First-principles data

Q: What does r²SCAN give for the Cu-decorated Σ3(112)/[1-10] STGB in fcc-Al (replacing Al, 1.28 solute atoms per nm²) (remark: the solute changed the boundary's structure)?
A: The shortest Cu-Al distance is 2.61 Å and the expansion normal to the boundary, relative to the clean one is -0.34 Å.